At the r2SCAN level, the point defect Nb_Ge in tetragonal GeS2 in No. 122 (1 out of 10) shows a unit-cell edge length a of 5.693 angstrom, a c of 9.171 angstrom, a mean dopant–neighbour distance over the 4 closest atoms of 2.324 angstrom and a per-atom volume change ΔV/V0 of 2.228 %.

At the PBEsol level, SrSn3 in R-3m shows a density of states within about 0.4 eV of the Fermi energy of 0.472 states/eV per atom.

According to r2SCAN, the (11-20) face of rhombohedral Ti2ZrMoC4 in No. 160 (slab thickness = 6.2 Å) has a nearest-neighbor distance averaged over all atoms of 2.041 angstrom, a separation of the film's two opposite outermost atomic planes of 4.819 angstrom and a smallest interatomic separation of 1.970 angstrom.

According to HSE06, the (11-20) face of rhombohedral La2IrAg in No. 166 (slab thickness = 8.4 Å) has a calculated energy band gap of 0.00 eV.